HISS run on TaVPt2Se8 (P-1, no. 2) finished: largest single-site spin moment (m_max) = 1.927 μB
rVV10 run on C15H7Cl2N4O2 (P2_1/c, no. 14), at 0.5 GPa finished: min. optical phonon freq. at Γ (imag. as negative) = 27.01 1/cm
HSE run on CsRbNa2Cd2O4 (C2, no. 5), +2.4% biaxial strain parallel to (001), zero out-of-plane strain finished: calculated direct band gap = 2.529 eV
HSE run on VPd6Au2 (C2/m, no. 12), [001]–[010] shear strain: +1.5% finished: net spin moment = 0.22 Bohr magnetons per atom
HSE run on YSeF (P6_3/mmc, no. 194), fixed YSF cell finished: calculated direct band gap = 3.868 eV
GGA-PBEsol run on MnCo4Al2Cd (Pmmm, no. 47) (remark: without LO-TO splitting) finished: top zone-centre optical mode = 346 1/cm
r²SCAN run on MgFeIr (Imma, no. 74), ↑↑↓↓ finished: calculated E_g = 0.00 eV
r²SCAN+D3(BJ) run on ZnAs2Te (R3m, no. 160) finished: shear modulus (VRH average) = 27.09 GPa, Hill-averaged Young's modulus = 69.04 GPa, single-crystal elastic constant C11 = 92.41 GPa, single-crystal elastic constant C12 = 41.92 GPa, single-crystal elastic constant C13 = 26.72 GPa
PET-OMAD-S (machine-learned potential) run on Sb2Ga3P4As (R3m, no. 160) finished: min. optical phonon freq. at Γ (imag. as negative) = -32.55 1/cm
PBEsol+DMFT run on MnFe8Ni3 (Pmmm, no. 47), at 5 GPa finished: maximum PM-phase persistent d-shell moment = 3.213 μB, max. instantaneous d moment = 3.456 μB
r²SCAN run on Ti3VC2N2 (R-3m, no. 166), fixed Ti3TaC2N2 cell finished: average nearest-neighbor distance = 2.148 angstrom, ⟨d_NN⟩ (V site, 6-fold coordination) = 2.141 angstrom
MACE-MPA-0 (machine-learned potential) run on Tl2CdTiS4 (I-42m, no. 121) (remark: without LO-TO splitting) finished: top zone-centre optical mode = 378 1/cm
HSE06+D3(BJ) run on C18H4Cl4As4S4 (P-1, no. 2), -3% [001] uniaxial strain finished: calculated E_g = 1.48 eV
HISS run on MnB2GeO6 (R-3), spins alternating (10-11) planes finished: volume = 9.1 Å3/atom
WC run on C4H16Cl6N2Pt (Immm, no. 71), -2.4% [100] uniaxial strain finished: calculated direct band gap = 2.144 eV
GGA-PBEsol run on Zn2SiTe4 (I-42m) finished: mass per unit volume = 5.410 g cm⁻³, average nearest-neighbor distance = 2.562 angstrom, unit-cell parameter a = 6.053 angstrom, unit-cell parameter c = 11.21 angstrom, ⟨d_NN⟩ (Zn site, 4-fold coordination) = 2.633 angstrom
r²SCAN run on SiSn (P3m1) finished: unit-cell parameter a = 4.248 angstrom, unit-cell parameter c = 34.78 angstrom, mass per unit volume = 4.484 g cm⁻³, average nearest-neighbor distance = 2.601 angstrom, closest interatomic contact involving tin = 2.599 angstrom
GGA-PBEsol run on Pb5SSe4 (C2/m, no. 12), -1% equibiaxial strain in (001) finished: energy difference ΔE with respect to the unstrained lattice = 1.871 meV per atom, average in-plane normal stress (+ tensile, − compressive) = -1.025 GPa
HSE06+BSE run on Ruddlesden-Popper Ba2SnO4 (I4/mmm) finished: reflectivity at 589 nm = 13.08 %, refractive index at 589 nm = 2.133
r²SCAN run on AlIn2N2P (Imm2, no. 44) finished: volume = 16.6 Å3/atom
r²SCAN+D3(BJ) run on Nb7Mo (P4/mmm), +1.5% biaxial strain in the (110) plane, other dimensions held (remark: doubtful) finished: energy difference ΔE with respect to the unstrained lattice = 9.874 meV per atom
HISS run on IrSBr (Pmmn, no. 59) finished: calculated direct band gap = 1.992 eV
MACE-MPA-0 (machine-learned potential) run on Lu3Si7 (Cmmm, no. 65) (remark: without LO-TO splitting) finished: top zone-centre optical mode = 406 1/cm
GGA-PBEsol run on Fe2CoPd3Ni2 (R3m), at 1.5 GPa finished: calculated E_g = 0.00 eV
GGA-PBEsol run on Hf6Co4Cu5Au (Amm2, no. 38) finished: volume = 15.2 Å3/atom
r²SCAN0 run on C4H10N4O2 (P-1, no. 2) finished: calculated E_g = 7.30 eV
r²SCAN run on Zn2Al (C2/c, no. 15) finished: mass per unit volume = 5.692 g cm⁻³, average nearest-neighbor distance = 2.654 angstrom, unit-cell parameter a = 8.665 angstrom, unit-cell parameter b = 4.476 angstrom, unit-cell parameter c = 6.398 angstrom, β angle of the conventional unit cell = 132.1 deg
GGA-PBEsol run on VPbO2 (R-3m, no. 166), parallel magnetic moments finished: volume = 14.2 Å3/atom
rVV10 run on AsSb2Te4 (R-3m, no. 166) finished: B_0 = 39 GPa
HSE06@PBE run on Ba2GaTaO6 (I4/mmm, no. 139), fixed Sr2GaTaO6 cell finished: calculated E_g = 5.89 eV
EAM (force field) run on WMo6 (I4/mmm, no. 139) (remark: without LO-TO splitting) finished: top zone-centre optical mode = 247 1/cm
GGA-PBEsol run on Ga2B2N3P (R3m) finished: E_f = -0.48 eV/atom